With PBE+D3(BJ), we obtain for Te₂Zr in #164 (+2.25% biaxial strain in the (0001) plane) (remark: without LO-TO splitting) a highest-frequency Γ mode without LO–TO splitting of 216 1/cm.

With SevenNet-0 (machine-learned potential), we obtain for HfO₈TiZr₂ in #115 a volume of 11.2 A^3/atom.